First-principles data

rev-vdW-DF2 run on delta′-NbN (space group P63/mmc) (remark: not checked against measurements) finished: heat of formation = -1.3 eV atom⁻¹; vs expt.: NbN (hexagonal): formation enthalpy = -56.8 kcal/mol, or -1.23 eV/atom
harmonic transition-state theory on RPBE//rev-vdW-DF2 run on SiF2I2* dissociation to SiF2I* + I* on Ni-terminated δ-Ni2Si(100) (cell axes ordered b < a < c) (remark: a bond is so stretched that an adsorbate may be little more than its pieces) finished: log10 of the reverse rate constant in s⁻¹ at 300 °C, per site at unit coverages = -5.6
CCSD(T)//ωB97X-D3(BJ) run on gaseous YOBr, name: bromooxoyttrium (remark: not checked against measurements) finished: vertical ionization energy = 9.41 eV, adiabatic ionization energy (AIE) = 9.05 eV, vertical electron affinity (VEA) = 1.36 eV, adiabatic electron affinity Eea = 1.48 eV, anion VDE = 1.50 eV
scalar-relativistic LDA run on an isolated pair of neutral In and Re atoms, lowest electronic state found, relative to the separate atoms (remark: not checked against measurements) finished: interaction energy ΔE_int at 0.4 Å = 8109.4 eV, interaction energy ΔE_int at 0.45 Å = 5600.2 eV, interaction energy ΔE_int at 0.5 Å = 3983.4 eV, interaction energy ΔE_int at 0.6 Å = 2168.5 eV, interaction energy ΔE_int at 0.7 Å = 1240.0 eV, interaction energy ΔE_int at 0.8 Å = 725.3 eV
ωB97M-V//r²SCAN+rVV10 run on GaF3 in its bulk form (space group R-3c), etch reaction GaF3(s) + 2 Hacac(g) → GaF(acac)2(g) + 2 HF(g) (remark: only r2SCAN+rVV10 has a lab check's verdict) finished: ΔE_overall per atom removed = 1.57 eV
r²SCAN ΔSCF on r²SCAN+rVV10 geometries run on InGaZnO4 (amorphous, bare surface), surface Zn atom (bonded to 4 O; 1.8 Å below the adsorbate-free surface's top heavy atom) beside reacted AlMe2Cl (split into CH3AlCl (on O) and CH3 (on O)), θ = 0.86 nm⁻² (remark: its lab check passed, but had no case like this; one small patch, and a learned potential made the glass; other products may be lower) finished: ΔBE(Zn 2p3/2) vs. the substrate peak = 0.15 eV, ΔBE_initial(Zn 2p3/2) vs. substrate peak = 0.04 eV, final-state contribution to the Zn 2p3/2 core-level shift relative to the substrate peak = 0.11 eV
PBE0-D3(BJ)//ωB97X-D3(BJ) run on the gas-phase ion-pair formation e⁻ + TeO2Br2 → TeO2Br⁺ (rearranged) + Br⁻ + e⁻ (remark: not checked against measurements) finished: thermodynamic energy threshold E_thr at 0 K = 7.90 eV
HSE06 on r²SCAN geometries run on amorphous Ga2O3, O atom (neighbours Ga at 1.88 Å (which has 4 O), Ga at 1.89 Å (4 O), Ga at 2.09 Å (4 O); 2.35 Å from the defect) at an O vacancy holding one H (charge 0; as H on metal; the missing O was bonded to 3 Ga; nearest metals Ga at 1.8 Å, Ga at 1.8 Å, Ga at 2.5 Å, Ga at 3.1 Å and Ga at 3.4 Å) (remark: a learned potential made the glass; this form is never the stable one in HSE06) finished: spin-up minus spin-down s-electron count in the atomic PAW sphere = 0.009 electrons, p-electron spin moment of the atom within its PAW sphere = 0.047 electrons
r²SCAN run on nitrogen vacancy (V_N) in the vicinity of the Si3N4/Si(001) interface, 0.1 Å into the Si from interface 1, at a site bonded to 3 Si (remark: one site in one model; shallow levels aren't counted) finished: stable charge state q for EF = EV (Si) = 1 e, equilibrium defect charge for the Fermi level at EC of Si = -1 e
r²SCAN run on aluminum (space group Fm-3m, #225), free-standing (111) slab, 3.91 nm thick,, 17 monolayers, 300 K, transport along [10-1] (remark: not checked against measurements) finished: ballistic conductance per unit width for a Fermi level shift of -0.2 eV = 57.5 G₀/nm, ballistic conductance per unit width for a Fermi level shift of -0.1 eV = 56.9 G₀/nm, ballistic conductance per unit width for a Fermi level shift of +0.1 eV = 59.2 G₀/nm, ballistic conductance per unit width for a Fermi level shift of +0.2 eV = 60.4 G₀/nm
rev-vdW-DF2 run on In2S3/In2S3 bilayer with α-In2Se3-type layers, octahedral sides outward and stacking sequence AcBbA BcCaB, registry given bottom first, anions in caps, applied Ez = D/ε0 with z pointing up, frozen ions, vacuum potential offset is upper side minus lower side, applied ramp subtracted (remark: not checked against measurements) finished: potential step ΔV under a vertical field of 2 V/nm = 3177.6 mV
PBE0-D3(BJ)//ωB97X-D3(BJ) run on gas-phase dissociation Zr(CF3)(OMe)3 → Zr(CF3)(OMe)2 + OCH3 (remark: not checked against measurements) finished: bond cleavage energy at 0 K = 4.78 eV